First-principles data

We ran PBEsol on HSE06 geometries on In on Ga's site next to Li on Ga's site in β-Ga2O3 (C2/m) (charge -1, spin 1/2, on the Ga site with 4 O at a mean 1.84 Å and the Ga site with 6 O at a mean 2.00 Å, about C1 symmetry, nucleus: O with 2 Ga at 1.78 to 1.84 Å and 1 Li at 1.83 Å, 2.77 Å from the atom with the most spin) and found that its isotropic part of the ¹⁷O hyperfine tensor is -10.2 MHz, its axial component of the ¹⁷O hyperfine tensor, (A∥ − A_iso)/2 is -25.2 MHz, its nuclear quadrupole coupling constant of ¹⁷O is -4.39 MHz and its N↑ − N↓ in the atom's Voronoi cell is 0.166 electrons.
We ran DD-PBE0 on HSE06 geometries on a defect pair of La replacing Hf and interstitial H (La_Hf–Hᵢ) in ordered Hf₀.₅Zr₀.₅O₂ (Pc) (polar orthorhombic phase, Hf and Zr in alternate (001) planes, charge -1, spin 1/2, about C1 symmetry, nucleus: O with 1 H at 1.02 Å, 1 Hf at 2.09 Å, 1 Zr at 2.22 Å and 1 La at 2.48 Å, 3.51 Å from the atom with the most spin) (remark: this charge is never the stable one) and found that its isotropic part of the ¹⁷O hyperfine tensor is -73.9 MHz, its axial component of the ¹⁷O hyperfine tensor, (A∥ − A_iso)/2 is -11.5 MHz, its nuclear quadrupole coupling constant of ¹⁷O is -6.30 MHz and its N↑ − N↓ in the atom's Voronoi cell is 0.070 electrons.
We ran r2SCAN on HSE06 geometries on a defect pair of C replacing O and Si replacing Al (C_O–Si_Al) in alpha-aluminum oxide (charge +1, spin 1, about C1 symmetry, nucleus: O with 4 Al at 1.85 to 2.03 Å, 2.58 Å from the atom with the most spin) (remark: in a test radical the isotropic part was over 25% off the all-electron value) and found that its isotropic part of the ¹⁷O hyperfine tensor is -19.5 MHz and its axial component of the ¹⁷O hyperfine tensor, (A∥ − A_iso)/2 is -6.11 MHz.
We ran PBEsol on HSE06 geometries on a defect pair of Ca replacing Hf and Ti replacing Hf (Ca_Hf–Ti_Hf) in monoclinic hafnia (charge -1, spin 1/2, about C1 symmetry, nucleus: O with 3 Hf at 2.05 to 2.13 Å, 2.73 Å from the atom with the most spin) (remark: this charge is never the stable one) and found that its isotropic part of the ¹⁷O hyperfine tensor is -2.73 MHz, its axial component of the ¹⁷O hyperfine tensor, (A∥ − A_iso)/2 is -4.99 MHz and its N↑ − N↓ in the atom's Voronoi cell is 0.030 electrons.
We ran r2SCAN on HSE06 geometries on Cr replacing Ti (Cr_Ti) in anatase titanium dioxide (charge 0, spin 1, about C2v symmetry, nucleus: O with 3 Ti at 1.93 to 1.98 Å, 3.8 Å from the atom with the most spin, mean of 4 alike) (remark: in a test radical the isotropic part was over 25% off the all-electron value) and found that its isotropic part of the ¹⁷O hyperfine tensor is 0.46 MHz and its axial component of the ¹⁷O hyperfine tensor, (A∥ − A_iso)/2 is 0.27 MHz.
When a defect pair of F replacing O and a Mg vacancy defect (F_O–v_Mg) in MgO (magnesium oxide) (charge +2, spin 3/2, about C2v symmetry, nucleus: O with 6 Mg at 2.04 to 2.14 Å, 2.95 Å from the atom with the most spin, mean of 2 alike) is calculated with DD-PBE0 on HSE06 geometries (remark: HSE06, which gave the structure, may spread the hole too far), the isotropic part of the ¹⁷O hyperfine tensor is -0.70 MHz, the axial component of the ¹⁷O hyperfine tensor, (A∥ − A_iso)/2 is -1.48 MHz, the nuclear quadrupole coupling constant of ¹⁷O is -0.65 MHz and the N↑ − N↓ in the atom's Voronoi cell is 0.023 electrons.
When Ca replacing Sn (Ca_Sn) in cassiterite (tin dioxide) (charge -1, spin 1/2, about Cs symmetry, nucleus: O with 3 Sn at 2.07 to 2.10 Å, 2.84 Å from the atom with the most spin, mean of 2 alike) is calculated with r2SCAN on HSE06 geometries (remark: in a test radical the isotropic part was over 25% off the all-electron value), the isotropic part of the ¹⁷O hyperfine tensor is -3.59 MHz and the axial component of the ¹⁷O hyperfine tensor, (A∥ − A_iso)/2 is -6.13 MHz.
When B on Si's site next to interstitial Li in α-quartz SiO2 (P3221) (charge -1, spin 1/2, about C1 symmetry, nucleus: O with 2 Si at 1.59 to 1.66 Å, 1.66 Å from the atom with the most spin) is calculated with DD-PBE0 on HSE06 geometries (remark: this charge is never the stable one), the isotropic part of the ¹⁷O hyperfine tensor is -23.6 MHz, the axial component of the ¹⁷O hyperfine tensor, (A∥ − A_iso)/2 is -3.24 MHz, the nuclear quadrupole coupling constant of ¹⁷O is -5.59 MHz and the N↑ − N↓ in the atom's Voronoi cell is 0.024 electrons.